Simulation summary

Formula	Symmetry	Theory	Mean atomic volume [Å³ per atom]
OsSbAs	Pmn21	r²SCAN	19